Calculated properties

compound	symmetry	system	theory	remark	result
(101) surface of α-cristobalite SiO2 with 4.9 Q³ silanols/nm²	-	band of the O-H stretch of OH bonded to Hf and Si (one mode per cell) at the reacting site after the step O-H* + Hf(OMe)4 → O-Hf(OMe)3* + MeOH, simulation cell of 1.6 nm²	rev-vdW-DF2	not checked against measurements; the product may have lower forms	out-of-plane IR intensity per cell 15 km/mol
IGZO	P2/m, no. 10	zinc antisite on the gallium site next to a hydrogen interstitial defect, Ga and Zn ordered in rows, charge 0, atom: Zn with 5 O at 1.94 to 2.17 Å, part of the defect	r²SCAN ΔSCF	such values missed their lab check, which had only other elements	ΔE_B(Zn 2p) relative to the perfect crystal 0.08 eV; Zn 2p initial-state CLS vs. defect-free bulk 0.07 eV; core-hole screening component of the zinc 2p XPS chemical shift vs. the defect-free crystal 0.01 eV